{"formula": "amorphous InGaO_x (In/Ga = 1/1)", "case": "O atom (bonded to 2 In and 1 Ga at 1.81 to 2.13 Å), defect-free, quenched sample 2", "xc": "r2SCAN with semicore states", "remark": "such values missed their lab check; a learned potential made the glass", "oxygen-17 quadrupolar coupling C_Q [MHz]": 5.16}
{"formula": "P substituting for Sc at the coincidence interface of Al3Sc(111) with two sheets of graphene", "case": "one solute atom per 0.87 nm², matched at 3:16 surface cells, rotated by 30°, graphene strained by 1.8% and 1.8%", "xc": "rev-vdW-DF2", "remark": "the same calculation in r2SCAN missed its lab check; an idealized interface, with no sites tried inside the graphene", "free-surface minus interface segregation energy per solute atom (Rice-Wang, negative = embrittling), with the solute on the Al3Sc fracture surface [eV]": -0.18}
{"formula": "splitting of SiF3–CH3 (a cluster mimicking low-k organosilica) at the Si–C bond by HF under aqueous conditions", "case": "3 further explicit waters, etchant at 1 mol/L, associative path", "xc": "PBE0-D3(BJ)/SMD//B3LYP-D4", "remark": "this method missed its lab check", "G(reactant complex) − G(separated reactants) at 25 °C [kJ mol⁻¹]": 32.3, "Gibbs free energy of the first transition state (Si-F bond formation and 2 H transfers) relative to the separated reactants at 25 °C [kJ mol⁻¹]": 47.1, "free energy of the adduct intermediate relative to the isolated reactants at 25 °C [kJ mol⁻¹]": 30.4, "Gibbs energy of the second transition state relative to the separated reactants (Si-O forms, Si-C breaks and 2 H transfers, 25 °C) [kJ/mol]": 139.0, "free energy of the product complex with respect to the isolated reactants at 25 °C [kJ mol⁻¹]": -58.8}
{"formula": "monoclinic hafnium oxide", "sg": "P21/c", "case": "lanthanum-vacancy pair (La_Hf–v_O), on the O site with 3 Hf neighbours at a mean 2.08 Å, net spin 0 μB at charge -1 and 1 μB at charge -2", "xc": "HISS", "configuration coordinate displacement ΔQ for the -1/-2 transition [amu^½ Å]": 2.14, "peak atomic displacement for the -1/-2 charge-state pair [Å]": 0.10}